First-principles data

Compound & Symmetry & Case & Functional & Result \\
\hline
PbTiAs2O8 & P-3 & - & HSE06 & calculated band gap 4.26 eV \\
VSn & P6/mmm, No. 191 & +1% biaxial strain in the (10-10) plane & SevenNet-l3i5 (machine-learned potential) & strain energy per atom 2.120 meV per atom; mean in-plane stress σ∥ (positive = tensile) 1.702 GPa \\
NaBaTiBiO6 & F-43m, No. 216 & on the lattice of NaSrTiBiO6 & HSE06 & calculated minimum direct band gap 2.640 eV \\
NbW5Mo2 & P4/mmm, No. 123 & - & r²SCAN & atomic volume 16.1 A^3/atom \\